Computed values

Al3 Pt1 Ru2 (Cmmm, orthorhombic), neutral aluminum-site vacancy (VAl) (14-fold site), supercell of 24 atoms; r2SCAN meta-GGA; mean outward shift of the defect site's first shell of neighbours -0.014 Å; largest shift of a host atom 0.049 Å
Fe2NiGa (P4/mmm), neutral Ga-on-Fe antisite, 32-atom cell; DFT (PBEsol); mean outward shift of the defect site's first shell of neighbours 0.024 Å; largest shift of a host atom 0.077 Å